First-principles data

compound & case & functional & remark & result \\
\hline
free pair of neutral carbon and tin atoms & lowest state found, E(AB) − E(A) − E(B) & scalar-relativistic CCSD(T) & not checked against measurements & interaction energy (1.6 Å apart) -0.414 eV; interaction energy (1.8 Å apart) -2.435 eV \\
free pair of neutral aluminum and vanadium atoms & lowest state found, E(AB) − E(A) − E(B) & scalar-relativistic PBE0 & not checked against measurements & interaction energy (1 Å apart) 67.29 eV; interaction energy (1.1 Å apart) 42.51 eV; interaction energy (1.2 Å apart) 27.37 eV; interaction energy (1.3 Å apart) 17.98 eV; interaction energy (1.4 Å apart) 12.00 eV; interaction energy (1.5 Å apart) 7.981 eV \\
free pair of neutral gallium and zirconium atoms & lowest state found, E(AB) − E(A) − E(B) & scalar-relativistic MP2 & not checked against measurements; less sure, as one determinant describes the pair poorly & interaction energy (1.5 Å apart) 16.78 eV; interaction energy (1.6 Å apart) 10.75 eV; interaction energy (1.8 Å apart) 4.010 eV \\
an isolated pair of neutral Cs and W atoms & lowest electronic state found, relative to the separate atoms & scalar-relativistic r²SCAN & not checked against measurements & interaction energy (0.9 Å apart) 502.0 eV; interaction energy (1 Å apart) 322.0 eV; interaction energy (1.1 Å apart) 210.0 eV \\
an isolated pair of neutral W and Pt atoms & lowest electronic state found, relative to the separate atoms & scalar-relativistic r²SCAN & not checked against measurements & interaction energy (0.45 Å apart) 7599.8 eV; interaction energy (0.5 Å apart) 5337.5 eV; interaction energy (0.6 Å apart) 2700.4 eV; interaction energy (0.7 Å apart) 1477.4 eV; interaction energy (0.8 Å apart) 843.4 eV; interaction energy (0.9 Å apart) 495.0 eV \\
free pair of neutral germanium and iodine atoms & lowest state found, E(AB) − E(A) − E(B) & scalar-relativistic MP2 & not checked against measurements & interaction energy (0.8 Å apart) 500.0 eV; interaction energy (0.9 Å apart) 305.5 eV; interaction energy (1 Å apart) 191.2 eV; interaction energy (1.1 Å apart) 123.2 eV; interaction energy (1.2 Å apart) 81.21 eV; interaction energy (1.3 Å apart) 54.02 eV \\
an isolated pair of neutral V and Ni atoms & lowest electronic state found, relative to the separate atoms & scalar-relativistic CCSD(T) & not checked against measurements & interaction energy (0.6 Å apart) 559.8 eV; interaction energy (0.7 Å apart) 305.1 eV; interaction energy (0.8 Å apart) 176.3 eV; interaction energy (0.9 Å apart) 104.5 eV; interaction energy (1 Å apart) 61.53 eV; interaction energy (1.1 Å apart) 35.46 eV \\
an isolated pair of neutral Ge and Pb atoms & lowest electronic state found, relative to the separate atoms & scalar-relativistic CCSD(T) & not checked against measurements & interaction energy (0.8 Å apart) 581.5 eV; interaction energy (0.9 Å apart) 356.4 eV; interaction energy (1 Å apart) 219.4 eV \\
free pair of neutral copper and rubidium atoms & lowest state found, E(AB) − E(A) − E(B) & scalar-relativistic CCSD(T) & not checked against measurements & interaction energy (0.35 Å apart) 4717.8 eV; interaction energy (0.4 Å apart) 3281.1 eV; interaction energy (0.45 Å apart) 2359.1 eV; interaction energy (0.5 Å apart) 1718.4 eV; interaction energy (0.6 Å apart) 969.7 eV; interaction energy (0.7 Å apart) 548.6 eV \\
free pair of neutral arsenic and molybdenum atoms & lowest state found, E(AB) − E(A) − E(B) & scalar-relativistic r²SCAN & not checked against measurements & interaction energy (2.2 Å apart) -2.551 eV \\
an isolated pair of neutral Be and P atoms & lowest electronic state found, relative to the separate atoms & scalar-relativistic CCSD(T) & not checked against measurements & interaction energy (0.3 Å apart) 700.1 eV; interaction energy (0.35 Å apart) 499.1 eV; interaction energy (0.4 Å apart) 360.5 eV; interaction energy (0.45 Å apart) 264.2 eV; interaction energy (0.5 Å apart) 196.6 eV; interaction energy (0.6 Å apart) 114.6 eV \\
free pair of neutral germanium and krypton atoms & lowest state found, E(AB) − E(A) − E(B) & scalar-relativistic ωB97M-V & not checked against measurements & interaction energy (0.6 Å apart) 1053.6 eV; interaction energy (0.7 Å apart) 585.6 eV; interaction energy (0.8 Å apart) 343.1 eV; interaction energy (0.9 Å apart) 213.6 eV; interaction energy (1 Å apart) 139.3 eV; interaction energy (1.1 Å apart) 93.36 eV \\
free pair of neutral germanium and indium atoms & lowest state found, E(AB) − E(A) − E(B) & scalar-relativistic ωB97M-V & not checked against measurements & interaction energy (0.8 Å apart) 459.5 eV; interaction energy (0.9 Å apart) 285.7 eV; interaction energy (1 Å apart) 176.3 eV; interaction energy (1.1 Å apart) 109.7 eV; interaction energy (1.2 Å apart) 69.22 eV; interaction energy (1.3 Å apart) 44.32 eV \\
free pair of neutral arsenic and cesium atoms & lowest state found, E(AB) − E(A) − E(B) & scalar-relativistic ωB97M-V & not checked against measurements & interaction energy (0.7 Å apart) 883.9 eV; interaction energy (0.8 Å apart) 537.4 eV; interaction energy (0.9 Å apart) 335.3 eV; interaction energy (1 Å apart) 217.9 eV; interaction energy (1.1 Å apart) 146.3 eV; interaction energy (1.2 Å apart) 99.99 eV \\
free pair of neutral aluminum and molybdenum atoms & lowest state found, E(AB) − E(A) − E(B) & scalar-relativistic PBE0 & not checked against measurements & interaction energy (0.2 Å apart) 10084.2 eV; interaction energy (0.25 Å apart) 6189.4 eV; interaction energy (0.3 Å apart) 4035.0 eV; interaction energy (0.35 Å apart) 2780.3 eV; interaction energy (0.4 Å apart) 2001.6 eV; interaction energy (0.45 Å apart) 1465.8 eV \\
free pair of neutral boron and carbon atoms & lowest state found, E(AB) − E(A) − E(B) & scalar-relativistic ωB97M-V & not checked against measurements & interaction energy (1.2 Å apart) -2.461 eV \\